Calculated properties

| Crystal | Case | Theory | Remark | Result |
|---|---|---|---|---|
| the aqueous cleavage of the Si-O bond of Si(OH)2F-OSi(OH)3 (a cluster model of SiO2) by water | 6 further explicit waters, in pure water, associative path | ωB97M-V/SMD//B3LYP-D4 | this method missed its lab check | electronic energy of the third intermediate relative to the separated reactants (adduct) -37.9 kJ/mol; electronic energy of the fourth transition state relative to the separated reactants (Si-O breaks) -33.2 kJ/mol; electronic energy of the product complex relative to the separated reactants -59.1 kJ/mol |
| reaction in which HCl cleaves the Ge–N bond of GeF3-NHGe(OH)3, a model fragment of an oxidised germanium nitride surface, in an aqueous medium | 3 further explicit waters, etchant at 1 mol/L, its parts already together, associative path | ωB97M-V/SMD//B3LYP-D4 | this method missed its lab check | electronic energy of the third intermediate relative to the separated reactants (adduct) -149.0 kJ/mol; electronic energy of the fourth transition state relative to the separated reactants (H transfer) -130.4 kJ/mol; electronic energy of the fourth intermediate relative to the separated reactants (adduct) -132.8 kJ/mol; electronic energy of the product complex relative to the separated reactants -133.1 kJ/mol |
| the aqueous cleavage of the Si-O bond of SiF3-OSi(OH)3 (a cluster model of SiO2) by F⁻ | 6 further explicit waters, etchant at 1 mol/L, associative path | ωB97M-V/SMD//B3LYP-D4 | this method missed its lab check | electronic energy of the third intermediate relative to the separated reactants (adduct) -111.7 kJ/mol; electronic energy of the fourth transition state relative to the separated reactants (H transfer) -98.8 kJ/mol; electronic energy of the fourth intermediate relative to the separated reactants (adduct) -111.8 kJ/mol; electronic energy of the fifth transition state relative to the separated reactants (Si-O breaks) -103.0 kJ/mol; electronic energy of the product complex relative to the separated reactants -114.5 kJ/mol |
| cleavage of the Si-N bond in Si(NH2)2(OH)-NHSiH3, a cluster model of silicon nitride, by NH2OH via its O atom, in water | 3 further explicit waters, etchant at 1 mol/L, associative path | ωB97M-V/SMD//B3LYP-D4 | this method missed its lab check | electronic energy of the third intermediate relative to the separated reactants (adduct) -24.4 kJ/mol |
| cleavage of the Zr–O bond by H3PO4 in water for the Zr(OH)F2-OZr(OH)3 cluster model of ZrO2 | 3 further explicit waters, etchant at 1 mol/L, a path on which the metal first binds the new group | ωB97M-V/SMD//B3LYP-D4 | this method missed its lab check; includes the metal's uptake of water; the metal may hold too few waters; forms with a further bridge, which can be much lower, were left out | electronic energy of the third intermediate relative to the separated reactants (with the bond whole and a new group other than water on the metal) -227.3 kJ/mol; electronic energy of the fourth transition state relative to the separated reactants (Zr-O breaks) -178.1 kJ/mol; electronic energy of the product complex relative to the separated reactants -190.1 kJ/mol |
| Si-O hydrolysis of SiF3-OSn(OH)3(aq) by H2O (Sn silicate cluster) | 3 further explicit waters, in pure water, associative path | ωB97M-V/SMD//B3LYP-D4 | this method missed its lab check; includes the metal's uptake of water; the metal may hold too few waters; forms with a further bridge, which can be much lower, were left out | electronic energy of the third intermediate relative to the separated reactants (adduct) -107.8 kJ/mol; electronic energy of the product complex relative to the separated reactants -111.2 kJ/mol |
| aqueous hydrolysis of the Si–N bond in the silicon nitride cluster model Si(NHSiH3)2F–NHSiH3, assisted by acetic acid | 3 further explicit waters, etchant at 1 mol/L, associative path | ωB97M-V/SMD//B3LYP-D4 | this method missed its lab check | electronic energy of the third intermediate relative to the separated reactants (adduct) -60.3 kJ/mol; electronic energy of the fourth transition state relative to the separated reactants (Si-N breaks) -45.6 kJ/mol; electronic energy of the product complex relative to the separated reactants -61.1 kJ/mol |